Computed values

fluorinated (001) surface of monoclinic HfO<sub>2</sub> with a bridging F coverage of 7.6 nm⁻², O atom (bonded to H and C; donating an H bond to O) of intact adsorbed hexafluoroacetylacetone (enol), θ = 0.95 nm⁻²; r2SCAN+rVV10 (remark: one of several forms of this termination; the surface is metastable, as it has a lower form; at best metastable, as a reacted form is lower); bonded O–H distance 0.97 Å; bonded O–C distance 1.39 Å; donated H-bond length (H···O) 2.08 Å; z coordinate relative to the highest non-hydrogen atom of the slab without adsorbate 1.6 Å
hydroxylated (010) surface of β-Ga<sub>2</sub>O<sub>3</sub> with OH densities of 5.8 nm⁻² (terminal) and 5.8 nm⁻² (bridging), surface O atom (bonded to H and Ga, and to Zr of the adsorbate; 0.2 Å below the adsorbate-free surface's top heavy atom) beside the adsorbed product of the step O-H* + ZrCp(NMe2)3 → O-Zr(C5H5)(NMe2)2* + HNMe2, θ = 0.73 nm⁻²; r2SCAN+rVV10 (remark: the product may have lower forms); bonded O–H distance 0.96 Å; bonded O–Ga distance 1.90 Å; O–Zr bond length to the adsorbate 2.23 Å
hydroxylated anatase TiO<sub>2</sub>(001) surface (4.7 terminal OH/nm²), surface O atom (bonded to H and 2 Ti; 1.2 Å below the adsorbate-free surface's top heavy atom) beside intact adsorbed SiF4, θ = 0.78 nm⁻²; r2SCAN+rVV10 (remark: the real surface's full reconstruction is left out); bonded O–H distance 0.97 Å; shortest O-Ti bond distance 1.89 Å; O-Ti bond length (max) 2.16 Å
AlN(0001) with H<sub>2</sub>O adsorbed on a quarter of the first-layer Al atoms and OH on all the others, surface O atom (bonded to H and Al; accepting an H bond from O; level with the adsorbate-free surface's top heavy atom) beside reacted acetic acid (split into C2H3O2 (on Al) and H (on O)), θ = 1.00 nm⁻²; r2SCAN+rVV10 (remark: the slab has an unscreened polarization field; the surface is metastable, as it has a lower form; other products may be lower); bonded O–H distance 0.96 Å; bonded O–Al distance 1.76 Å; hydrogen-bond distance to the H of the donor O–H group 1.67 Å